Computed values

gas-phase reaction WF6 + Si(NH2)(OSiH3)3 → W(NHSi(OSiH3)3)F5 + HF, second reactant: a molecular model of an amino group on oxide; surface modeled: silicon oxynitride
functional: PBE0-D3(BJ)//ωB97X-D3(BJ)
remark: not checked against measurements
Δ‡H at 298 K (singlet PES, referenced to separated reactants): 85.7 kJ/mol

bare TiN(100) surface, O atom (in C3H5O2; bonded to C, and to Ti of the surface; one of 2 alike) of reacted EtCOOH (split into C3H5O2 (on Ti) and H (on Ti)), θ = 0.86 nm⁻²
functional: r2SCAN ΔSCF on r2SCAN+rVV10 geometries
remark: its lab check passed, but had no case like this; other products may be lower
Fermi-referenced O 1s XPS binding energy calibrated to a single measured peak: 532.04 eV

clean ruthenium (0001) surface, reaction [C4H9S]* + HfCl4 → Cl* + [C4H9S]HfCl3 at a full inhibitor layer of butanethiol (bound by BuSH → C4H9S* + ½ H2; 5.7 per nm²), less one molecule per cell,, 1.57 nm² slab cell, gas phase at 10 Pa
functional: transition-state theory on optB88-vdW//r2SCAN+rVV10
remark: not checked against measurements; from a constrained structure, not a true saddle; the top may be a constrained point on the way into the layer; with estimated vibrations
lg(k/s⁻¹) for the reaction starting from the adsorbed state, 250 °C: 0.7

Σ43 (556)[1-10] symmetric tilt grain boundary in bcc Mo
functional: r2SCAN
remark: this method missed its lab check
grain boundary energy per unit area: 2.078 J/m2
excess volume per unit area: 0.25 angstrom

In adatom on suspended graphene with a double vacancy in which 4 of the edge carbons are substituted by O
functional: RPBE on r2SCAN+rVV10 geometries
remark: not checked against measurements
penetration barrier through the sheet from the landing site: 2.90 eV

outward diffusion of O at the ferromagnetic Co(0001) surface, 2.1 O atoms/nm², from the lowest-energy site at a depth of 2.15–4.3 Å to the lowest-energy site within 2.15 Å below the surface
functional: BEEF-vdW + harmonic transition-state theory on rescaled rev-vdW-DF2 geometries and vibrations
common logarithm of the first-order rate constant (s⁻¹) at 200 °C: -4.5
common logarithm of the first-order rate constant (s⁻¹) at 300 °C: -1.5
common logarithm of the first-order rate constant (s⁻¹) at 400 °C: 0.7

hydroxylated β-Ga2O3 substrate, (010) face, OH site density 5.8 nm^-2 (terminal) and 5.8 nm^-2 (bridging), reaction O-H* + O-GaEt2* → (O)2GaEt* + C2H6 (later ligand exchange; following O-H* + GaEt3 → O-GaEt2* + C2H6; the grafted Ga is bonded to one O and one OH of the surface), cell cross-section 1.37 nm² parallel to the surface
functional: r2SCAN+rVV10
remark: this method missed its lab check on barriers
activation energy E_a: 0.67 eV
reverse reaction barrier relative to the adsorbed product state: 1.25 eV

SiH3I* → SiH3* + I* on the Si-terminated NbSi2(10-12) surface
functional: harmonic transition-state theory on RPBE//rev-vdW-DF2
remark: it probably has a faster way to split
log10 of the backward rate constant in site⁻¹ s⁻¹ at 300 °C and unit coverages: 0.1
log10 of the reactive sticking coefficient at 300 °C: -8.1